Computed values

At the harmonic transition-state theory on optB88-vdW//rev-vdW-DF2 level, the elementary step Mo(cyclo[CCHCHCHCHCH])(ads) → Mo(ads) + cyclo[CCHCHCHCHCH](ads) on the Mo(321) surface (remark: the same calculation in rev-vdW-DF2 missed its lab check on barriers; the barrier may be far too high, as the path may not begin at the reactant's lowest pose) shows a log10 of the forward rate constant in s⁻¹ (200 °C) of -1.9, a log10 of the forward rate constant in s⁻¹ (300 °C) of 0.6, a log10 of the forward rate constant in s⁻¹ (400 °C) of 2.4 and a log10 of the backward rate constant in s⁻¹ (300 °C, per site at unit coverages) of 3.2.

At the HSE06 ΔSCF on r²SCAN+rVV10 geometries level, a C atom (bonded to 3 H and C; one of 2 alike) of intact adsorbed acetylacetone (enol) on bare InP(110) surface (coverage 0.68 per nm²) (remark: its lab check passed, but had no case like this) shows a core-level C 1s binding energy (from the vacuum level of the adsorbate-free surface, calibrated to one measured line) of 290.49 eV.

According to optB88-vdW//rev-vdW-DF2, the surface reaction Si$_3$H$_8$_ads → SiH$_3$SiH$_2$_ads + SiH$_3$_ads on NiSi$_2$(111), Si termination (remark: the same calculation in rev-vdW-DF2 missed its lab check) has an activation barrier from the adsorbed reactant of 0.94 eV and an energy of the transition state relative to the gas-phase reactant of 0.30 eV.

According to GGA-PBEsol, ZrO$_2$ (polar orthorhombic, No. 29) doped with Y on 12.5% of cation sites and F on 6.25% of anion sites (stress-free, one quasi-random Zr28Y4O60F4 cell) (remark: not checked against measurements) has a mean optical permittivity of 5.21.

At the harmonic transition-state theory on optB88-vdW//rev-vdW-DF2 level, the elementary step OOH* + * → O$_2$* + H* on Cu(111) (remark: the same calculation in rev-vdW-DF2 missed its lab check on barriers) shows a log10 of the forward rate constant in s⁻¹ (200 °C) of 0.8, a log10 of the forward rate constant in s⁻¹ (300 °C) of 2.8, a log10 of the forward rate constant in s⁻¹ (400 °C) of 4.3 and a log10 of the backward rate constant in s⁻¹ (300 °C, per site at unit coverages) of 6.6.

At the r²SCAN-D4//ωB97X-D3(BJ) level, the gas-phase dissociative electron attachment e⁻ + iPrOH → (CH3)2COH⁻ + H (parent molecule: isopropanol) (remark: not checked against measurements) shows a thermochemical threshold energy at 0 K of 3.87 eV.

According to HSE06 (relaxed in HSE06), O vacancy in amorphous In–Zn–O with a cation ratio In:Zn of 1:5 (remark: a learned potential made the glass; probably too shallow; leaves out levels buried in the valence band; some of its traps are shallow in r2SCAN, and may ionise in a larger cell) has a standard deviation over sites of the filled Kohn-Sham defect level (charge 0) of 0.31 eV.

At the HSE level, Cr on Ga's site in beta-Ga2O3 in C2/m (charge +1, spin 1, on the Ga site with 6 O at a mean 2.00 Å, about Cs symmetry, nucleus: Ga with 4 O at 1.83 to 1.89 Å, 3.44 Å from the atom with the most spin, mean of 2 alike) (remark: the isotropic part lacks core polarization) shows a principal ⁶⁹Ga hyperfine value (smallest in size) of 3.84 MHz, a principal ⁶⁹Ga hyperfine value (middle in size) of 4.01 MHz and a principal ⁶⁹Ga hyperfine value (largest in size) of 5.80 MHz.

According to harmonic transition-state theory on rev-vdW-DF2, SiH$_2$N(CH$_3$)$_2$(ads) → SiHN(CH$_3$)$_2$(ads) + H(ads) on Si-terminated TaSi$_2$(10-12) (remark: this method missed its lab check on barriers) has a log10 of the forward rate constant in s⁻¹ (200 °C) of 9.3, a log10 of the forward rate constant in s⁻¹ (300 °C) of 10.0, a log10 of the forward rate constant in s⁻¹ (400 °C) of 10.5 and a log10 of the backward rate constant in s⁻¹ (300 °C, per site at unit coverages) of 9.3.

At the r²SCAN ΔSCF on r²SCAN+rVV10 geometries level, an N atom (in C6H19N2Si, which has no bond to the surface; bonded to H, 2 C and Si) of reacted SiMe2(NMe2)2 (turned into C6H19N2Si (with H from the slab, with no bond to the surface)) on Ru(0001), with a full layer of H in fcc hollows (coverage 0.99 per nm²) (remark: its lab check passed, but had no case like this; other products may be lower; the hole is probably overscreened in this small cell; a charge-transfer final state, so the main line may lie higher) shows a core-level N 1s binding energy (from the Fermi level, calibrated to one measured line) of 401.86 eV.

According to HSE, an O vacancy whose neighbors include 2 N in place of 2 O, near the interface of a-HfO$_2$ on a-InGa$_3$Zn$_2$O$_8$ (0.7 Å into the amorphous InGa3Zn2O8 from interface 1) (remark: one site in one model; the defect moves or rebonds away from this site) has a net spin moment (charge state 0) of 0.00 μB.

At the r²SCAN+rVV10 level, the reaction HF(g) → HF(surface, split or whole) on Si(110), with one H on each top Si atom, after adsorbing 4.8 HF per nm² (1.25 nm² cell) (remark: this method missed its lab check on metals; a rebuilt layer, which a real surface needn't reach) shows a mean reaction energy (from zero up to this coverage) of -1.18 eV and a mean reaction energy (from 3.2 per nm² up to this coverage) of -1.40 eV.

According to r²SCAN, a C–N defect pair (C$_{\mathrm{Al}}$–N$_{\mathrm{O}}$) in corundum (aluminium oxide) (charge -2, C1 symmetry, local vibrational mode: the only one, mainly a stretch of C-N) (remark: its lab check passed, but had no case like this) has a harmonic wavenumber of 1780 cm-1, a harmonic wavenumber (¹⁵N in place of ¹⁴N at the defect's N) of 1751 cm-1 and a harmonic wavenumber (¹³C in place of ¹²C at the defect's C) of 1746 cm-1.

According to B2GP-PLYP-D3(BJ)//ωB97X-D3(BJ), the gas-phase dissociative ionization e⁻ + BH(OH)2 → BH(OH) + OH⁺ + 2 e⁻ (remark: not checked against measurements) has a thermochemical threshold energy at 0 K of 19.24 eV.

At the LAK + defect scattering theory level, Ru on Al's site in Al3Zr in I4/mmm (the 4d Al site, D023 structure) (remark: not checked against measurements) shows a residual resistivity in the dilute limit (averaged over directions) of 62.7 μΩ cm per at.%.

According to scalar-relativistic Hartree-Fock, an isolated pair of neutral Rh and Sb atoms (lowest electronic state found, spin-unrestricted) (remark: unlike r2SCAN's) has a net number of unpaired spins (2 Å apart) of 4 and a net number of unpaired spins (2.2 Å apart) of 4.

At the ωB97X-D3(BJ) level, gaseous SiF(OEt)⁺ (doublet, cation of: ethoxofluorosilicon) shows a Hirshfeld charge on the Si atom of 0.90 e, a Hirshfeld charge on the F atom of -0.09 e, a Hirshfeld charge on the ethoxo ligand of 0.19 e, a Hirshfeld spin population on the Si atom of 0.73, a Hirshfeld spin population on the F atom of 0.09 and a Hirshfeld spin population on the ethoxo ligand of 0.17.

At the ωB97M-V/SMD//B3LYP-D4 level, aqueous-phase scission of the yttrium–oxygen bond in YCl$_2$(H$_2$O)-OY(OH)$_2$(H$_2$O) (a molecular model for Y$_2$O$_3$) by HCl (3 further explicit waters, etchant at 1 mol/L, its parts already together, a path on which the metal first binds the new group) (remark: this method missed its lab check; includes the metal's uptake of water; the metal may hold too few waters; forms with a further bridge, which can be much lower, were left out) shows an electronic energy of the reactant complex relative to the separated reactants of -221.1 kJ/mol, an electronic energy of the first transition state relative to the separated reactants (Y-Cl forms) of -201.4 kJ/mol, an electronic energy of the first intermediate relative to the separated reactants (with the bond whole and a new group other than water on the metal) of -230.0 kJ/mol, an electronic energy of the second transition state relative to the separated reactants (2 H transfers) of -154.5 kJ/mol, an electronic energy of the second intermediate relative to the separated reactants (with the bond whole and a new group other than water on the metal) of -173.7 kJ/mol and an electronic energy of the third transition state relative to the separated reactants (Y-O breaks) of -159.0 kJ/mol.

According to RPBE on rescaled rev-vdW-DF2 geometries, O out-diffusion at the Rh(111) surface (the most weakly bound atom of an adsorbed layer of 5.3 O atoms/nm² (3 per cell), with the others left on the surface, from its most stable site up to 2.15 Å deep to that on the surface) (remark: not checked against measurements) has an overall barrier (without zero-point energy) of 0.04 eV.

At the r²SCAN molecular dynamics level, the recoil ejection of O from the surface of bare rutile SnO2(110) (kick along the outward normal to the O atom, which has 2 O-Sn bonds to the surface and is outermost, 1.29 nm² cell at 0 K, one trajectory after a recoil of 6.169 eV) shows a kinetic energy of the O along the normal (at 6.53 fs) of 4.53 eV, a kinetic energy of the O along the normal (at 14.99 fs) of 2.34 eV, a kinetic energy of the O along the normal (at 26.75 fs) of 1.16 eV, a kinetic energy of the O along the normal (at 40.36 fs) of 0.64 eV and a kinetic energy of the O along the normal (at 61.36 fs) of 0.42 eV.

According to r²SCAN on r²SCAN+rVV10 geometries, a freestanding (001)-oriented tetragonal HfO$_2$ (P42/nmc) thin film with a thickness of 4 cation layers (indexed on a 3.6 × 3.6 × 5.2 Å cell, bare) (remark: not checked against measurements) has an energy of the crystal that it was cut from relative to the bulk monoclinic (P21/c) phase of 147.5 meV per cation.

According to LDA, monoclinic P21/c ZrO$_2$ with 6.25% cation-site Al doping and 1.56% of O sites vacant for charge compensation (clamped to the polar phase's (111) plane at +3% biaxial strain, in its own lowest orientation, one quasi-random Zr30Al2O63 cell) (remark: not checked against measurements) has a mean static permittivity (at fixed strain) of 21.9, a static permittivity normal to the film (at fixed strain, with its long axis at about 55° to the film's normal, its twofold axis at about 55° to the film's normal and the normal within its obtuse angle) of 20.0, a mean optical permittivity of 5.31, a lowest principal static permittivity (at fixed strain) of 17.9, a middle principal static permittivity (at fixed strain) of 21.8 and a highest principal static permittivity (at fixed strain) of 26.1.

According to r²SCAN, diffusion of the Mo self-interstitial along the coincidence interface of tetragonal MoSi2(110) with Si-terminated 3C-SiC(111) (matched at 4:9 surface cells, rotated by 0.1°, SiC strained by -2% and -2.3%) (remark: this method missed its lab check; an idealized interface; the defect's lowest form includes an antisite, and might come apart; may depend on the cell's width) has a migration barrier (along [-111]) of 2.52 eV, a migration barrier (in the plane, perpendicular to [-111]) of 2.52 eV, a migration barrier in the easiest direction minus the bulk's of 1.14 eV and a migration barrier in the easiest direction minus the bulk's, plus the segregation energy of -4.41 eV.

At the ωB97M-V//r²SCAN+rVV10 level, XeF$_2$/β-Si$_3$N$_4$(0001) with 6.0 OH and 6.0 NH per nm² (coverage 0.67 per nm², intact) (remark: not checked against measurements; the surface is metastable, as it has a lower form; at best metastable, as a reacted form is lower in r2SCAN+rVV10) shows an adsorption energy (negative if bound) of -0.49 eV.